free-standing (111) slab of polar orthorhombic (Pca21) Hf₀.₅Zr₀.₅O₂ with 5 cation layers, polar axis along c, alternating Hf and Zr planes, 1 H₂O adsorbed on each surface and 1 H⁺ transferred from the positive to the negative surface per 45 Å² cell; r2SCAN+rVV10 (remark: not checked against measurements); tensile (+) or compressive (−) surface stress along the cell's 7.14 Å axis: 4.42 N/m; surface stress perpendicular to the 7.14 Å cell edge (tensile positive): 2.57 N/m; absolute shear surface stress along the 7.14 Å lattice vector: 0.15 N/m